When MgLaInSiO6 (I-4) is calculated with DFT (r2SCAN) (remark: doubtful: the cell and its end members may not have kept one structure), the mixing energy relative to MgLa₂SiO₆ and MgIn₂SiO₆ in the I4/m structure is 12.38 meV atom⁻¹.